Calculated properties

According to MACE-MPA-0 (machine-learned potential), V3Ni [Pm-3n] has a volume per atom of 12.6 Å³ per atom.

According to DFT (PBE), chromium(II) chloride [Pnn2, no. 34] has an electron effective mass of 2.38 mₑ.